α-aluminum oxide, (0001) in-plane biaxial strain of -1.2% by DFT (PBE) → static εr 10.3; vs experimental value: unstrained Al2O3 (corundum, R-3c): static permittivity = 9.8 (possibly at 500 C)
Al2Se2Te in R3m by DFT (LDA) → E_form -0.69 eV atom⁻¹